Simulation summary

monoclinic RbNaZnS<sub>2</sub>(1 0 0) surface (space group C2/c, No. 15), d<sub>slab</sub> = 10.1 Å | MS1 | ionisation energy 4.92 eV
monoclinic ordered GaTe<sub>0.375</sub>Se<sub>0.625</sub> (space group Cm, No. 8) | HISS | calculated bandgap 1.71 eV
hexagonal Y<sub>8</sub>Te (space group P-62m, No. 189) | LDA | electronic density of states near the Fermi level (within about 0.4 eV) 1.308 states/eV per atom
orthorhombic Be<sub>3</sub>HgTe<sub>2</sub>S<sub>2</sub> (space group Cmm2, No. 35) | LDA | conduction-band effective mass 0.15 m_0
cubic Mg<sub>4</sub>HfSnO<sub>8</sub> (space group F-43m, No. 216), neutral antisite Hf on the Mg sublattice (Hf<sub>Mg</sub>), supercell of 28 atoms | HISS | calculated largest energy gap near the Fermi level 3.498 eV | calculated HOMO-LUMO gap 1.551 eV
monoclinic LuSc<sub>3</sub>C<sub>2</sub>F<sub>4</sub> (space group Cm, No. 8) | HSE06 | atomic volume 13.4 Å³/atom
cubic SrIrSi (space group P2<sub>1</sub>3, No. 198) | PBEsol | electronic density of states near the Fermi level (within about 0.4 eV) 0.595 states/eV per atom | G<sub>VRH</sub> 17.11 GPa | E<sub>VRH</sub> 48.28 GPa | elastic stiffness c11 105.3 GPa | elastic stiffness c12 82.97 GPa | elastic stiffness c44 22.78 GPa
tetragonal SrMg<sub>4</sub>(1 0 1) surface (space group I4/m, No. 87), d<sub>slab</sub> = 12.8 Å | vdW-DF-cx (remark: doubtful: it includes the strain energy of another functional's geometry) | surface energy per unit area 0.95 J m⁻²
tetragonal ScPt<sub>6</sub>Zn (space group P4/mmm, No. 123), Zn-site Cd (Cd<sub>Zn</sub>), 1-in-4 replacement | PBEsol | electronic density of states near the Fermi level (within about 0.4 eV) 0.686 states/eV per atom
trigonal La<sub>3</sub>Pd<sub>6</sub>Zn<sub>2</sub>Al(10-10) surface (space group P-3m1, No. 164), d<sub>slab</sub> = 14.7 Å | HSE06 | work function 3.82 eV
MnFe<sub>2</sub>Al<sub>3</sub>, (101) slab, around 8 Å thick, {310} surface in the parent cubic setting | PBEsol | electronic density of states near the Fermi level (within about 0.2 eV) 1.082 states/eV per atom | largest atomic spin magnetic moment 2.698 μ_B
ScZn2Ga (space group P4/mmm), neutral Sc-on-Zn antisite, 32-atom cell | r2SCAN | electronic density of states near the Fermi level (within about 0.4 eV) 0.516 states/eV per atom